First-principles data

Measurements on GaP (F-43m) find a surface energy of 0.94 J/m² ((110) face, fracture energy, fracture experiments). Calculations on wurtzite gallium monophosphide(10-10) surface (10.0 Å slab) with GGA-PBEsol yield a γ_surf of 0.75 J m-2.

With PW91, we obtain for Cs3BrI2(100) surface in Cmmm, no. 65 (9.4 Å slab) (remark: doubtful: it includes the strain energy of another functional's geometry) a γ_surf of 0.11 J m-2.

Calculations on AuCoAs2(11-20) surface in P-3m1, no. 164 (5.8 Å slab) with GGA-PBE yield a γ_surf of 0.77 J m-2.

Calculations on LaNO4 in I41/amd with GGA-PBE (remark: doubtful) yield a harmonic mean of the directional hole effective masses of 4.088 mₑ.

With RPBE, we obtain for Mg3Cd3S3Te2Se in P31m, no. 157 a calculated VBM–CBM gap of 1.27 eV.

Calculations on MnCo2(0001) surface in P-3m1, no. 164 (17.8 Å slab) with r²SCAN (remark: doubtful: it includes the strain energy of another functional's geometry) yield a γ_surf of 2.41 J m-2.

Calculations on a neutral O vacancy (2-fold site) in BaPbZr2O6 in Pmm2 (30-atom cell) with HSE06@PBE yield a calculated maximum bandgap in the neighbourhood of the Fermi energy of 2.085 eV and a calculated electronic gap between occupied and empty levels of 1.459 eV.

Calculations on Sr4As2O in I4/mmm, no. 139 with HSE06@PBE yield a calculated VBM–CBM gap of 1.98 eV.

Calculations on RhPtO4(010) surface in Cmmm, no. 65 (12.8 Å slab) with WC yield a mean density of states in a window of roughly ±0.2 eV centred on E_F of 0.612 states/eV per atom.

With EAM (force field), we obtain for TaMo2(001) surface in Cmcm, no. 63 (6.7 Å slab) a γ_surf of 2.18 J m-2.

Calculations on LaSbTe(100) surface in P4/nmm, no. 129 (8.8 Å slab) with GGA-PBEsol (remark: doubtful: it includes the strain energy of another functional's geometry) yield a γ_surf of 0.83 J m-2.

With GGA-PBE, we obtain for a C atom occupying a N lattice site (C_N) (next to 4 Nb and 2 Ta) in TaNbN2 in Pmm2, no. 25 (12.5% C doping) (remark: doubtful) a mean density of states in a window of roughly ±0.4 eV centred on E_F of 0.238 states/eV per atom.

Calculations on a (001)-cut slab of burnt lime (~14 Å thick, outermost Ca replaced by Mg) with GGA-PBE yield an electron affinity (EA) of 2.72 eV.

With r²SCAN, we obtain for MoWN2 in P-6m2, no. 187 a lattice parameter a of 2.864 Å, a lattice parameter c of 5.748 Å, a mass per unit volume of 12.52 g/cm^3, an average nearest-neighbor distance of 2.174 Å and a minimum interatomic distance of 2.157 Å.

Calculations on Pd3Sb2Se2 in C2/m, no. 12 with r²SCAN (remark: doubtful: it includes the strain energy of another functional's geometry) yield a formation energy per atom of -0.36 eV/atom.

Calculations on Ta2NbGe6(001) surface in C222, no. 21 (13.6 Å slab) with GGA-PBEsol (remark: doubtful: it includes the strain energy of another functional's geometry) yield a γ_surf of 2.08 J m-2.

Calculations on the (010) surface of NbW2Mo2 in Fmmm (4.5 Å film) with GGA-PBEsol yield a mean density of states in a window of roughly ±0.2 eV centred on E_F of 1.013 states/eV per atom.

Calculations on Al2Cd in I4/mmm with GGA-PBE yield a lattice parameter a of 3.038 Å, a lattice parameter c of 12.32 Å, a mass per unit volume of 4.860 g/cm^3, an average nearest-neighbor distance of 2.892 Å and a minimum interatomic distance of 2.820 Å.

With GGA-PBEsol, we obtain for Pb3Cd2Te5(100) surface in C2/m, no. 12 (6.4 Å slab) an electron affinity (EA) of 4.62 eV.

With GGA-PBEsol, we obtain for neutral antisite Al on the Hf sublattice (Al_Hf) in BaHfAl4 in R3m, no. 160 ((111)-oriented, in-plane biaxial strain of +1%, supercell size 24 atoms) a mean density of states in a window of roughly ±0.4 eV centred on E_F of 0.546 states/eV per atom.

Experiment gives SnO2 (rutile, P42/mnm) an electron affinity of 4.5 eV (approximate, from conduction band minimum versus vacuum). Calculations on the (110) surface of anatase-type SnO2 in I41/amd (7.1 Å film) with r²SCAN yield an electron affinity (EA) of 5.04 eV.

Calculations on neutral H in an interstitial position (H_i) in ZrTi3O8 in C222, no. 21 (36-atom host supercell, chemical potentials taken from the elemental phases) with GGA-PBE yield an E_form of 0.37 eV.

With GGA-PBEsol, we obtain for LuNiZnIn in F-43m, no. 216 a bulk modulus B_0 of 103 GPa.

Calculations on a Pb atom occupying an In lattice site (Pb_In) (next to 1 In and 3 Te) in In2TeSe in P63mc, no. 186 (1-in-16 replacement) with MACE-MPA-0+D3(BJ) (machine-learned potential) yield an energy of substitution of 0.76 eV.

With HSE06@PBE, we obtain for rubidium bromide(110) surface in Pm-3m, no. 221 (22.4 Å slab) an electron affinity (EA) of 1.05 eV.

Experiment gives undoped SiC (β (cubic, diamond-type), F-43m) a band gap of 2.2 eV. Calculations on neutral antisite Si on the C sublattice (Si_C) in beta-carborundum (54 atoms per supercell) with HSE06@PBE yield a calculated maximum bandgap in the neighbourhood of the Fermi energy of 1.462 eV and a calculated electronic gap between occupied and empty levels of 1.462 eV.

With PBE+D3(BJ), we obtain for the (110) surface of Mg2AuCd in Fm-3m (7.1 Å film) a mean density of states in a window of roughly ±0.2 eV centred on E_F of 0.367 states/eV per atom.

With r²SCAN+D4, we obtain for AlB2P3(110) surface in Cmc21, no. 36 (5.2 Å slab) an electron affinity (EA) of 4.55 eV.

Calculations on orthorhombic magnesium silicon nitride(010) surface (9.7 Å slab) with PBE0@PBE yield an IP of 6.81 eV.

Calculations on neutral interstitial S (S_i) in BiSb3S3Te3 in Cm, no. 8 (30-atom host supercell, chemical potentials taken from the elemental phases) with revPBE+D3 (remark: doubtful: it includes the strain energy of another functional's geometry) yield an E_form of 0.99 eV.

Calculations on Sn2GeSi(11-20) surface in R3m, no. 160 (4.3 Å slab, dangling bonds saturated with H) with GGA-PBEsol (remark: doubtful: it includes the strain energy of another functional's geometry) yield an E_surf with the bulk solid and H2 molecules as reference states of 0.337 J m-2.

Calculations on a 2D sheet of Al3GaSe2S2 with GGA-PBEsol (remark: doubtful: it includes the strain energy of another functional's geometry) yield an E_mix (reference: Al2SeS and Ga2SeS sheets of the same type) of 5.733 meV atom⁻¹.